We ran DFT (PBEsol) on Zr2SrPbO6 (space group Amm2, No. 38) and found that its harmonic average of the effective mass of holes over crystal directions is 1.796 m₀ and its structural energy difference relative to the Cmmm form is 12.07 meV atom⁻¹.
When Al2In5P4As3 (space group R3m, No. 160) is calculated with DFT (PBE) (remark: doubtful: the gap is so narrow that the bands may be inverted), the harmonic average of the effective mass of holes over crystal directions is 0.096 m₀.
We ran DFT (PBEsol) on Al2PAs (space group R3m) and found that its harmonic average of the effective mass of holes over crystal directions is 0.277 m₀, its Voigt–Reuss–Hill shear modulus is 42.50 GPa, its E_Hill is 108.2 GPa, its second-order elastic constant C11 is 144.2 GPa and its second-order elastic constant C12 is 51.21 GPa.
We ran rSCAN on CrNaO2 (space group C2/m, No. 12) and found that its harmonic average of the effective mass of holes over crystal directions is 2.454 m₀ and its largest on-site spin moment is 2.811 Bohr magnetons.
When ZnPbSeTe (space group R3m, No. 160) is calculated with DFT (PBE), the harmonic average of the effective mass of holes over crystal directions is 0.591 m₀.
We ran DFT (PBE) on ZrNiLi2O4 (space group C2/m, No. 12) (uniaxial [010] strain of -2.4%, laterally clamped) and found that its harmonic average of the effective mass of holes over crystal directions is 1.431 m₀, its largest on-site spin moment is 1.510 Bohr magnetons, its strain energy Es is 5.887 meV atom⁻¹ and its uniaxial stress (+ tensile, − compressive) is -7.442 GPa.
We ran DFT (PBE) on Ga4ScYN6 (space group Cm, No. 8) (remark: doubtful) and found that its harmonic average of the effective mass of holes over crystal directions is 1.489 m₀.
When AlGa2ScO6 (space group R-3, No. 148) (R-3 ordered phase, 100% dissimilar pairs) is calculated with DFT (PBE) (remark: doubtful), the harmonic average of the effective mass of holes over crystal directions is 1.972 m₀.
When HfSrO3 (space group Imma, No. 74) (+3% (001) biaxial strain, out-of-plane dimension fixed) is calculated with WC (remark: doubtful), the harmonic average of the effective mass of holes over crystal directions is 2.117 m₀.
We ran r2SCAN+rVV10 on GaInO3 II (-1.5% [0001] uniaxial strain) and found that its harmonic average of the effective mass of holes over crystal directions is 1.536 m₀.
When TiSiO4 (space group Cmmm, No. 65) is calculated with DFT (PBEsol), the harmonic average of the effective mass of holes over crystal directions is 1.780 m₀.
We ran DFT (PBEsol) on HgZn5Te6 (space group Cm) (-3% biaxial strain in the (100) plane) and found that its harmonic average of the effective mass of holes over crystal directions is 0.162 m₀, its strain energy Es is 17.20 meV atom⁻¹ and its mean biaxial stress (tension positive) is -3.205 GPa.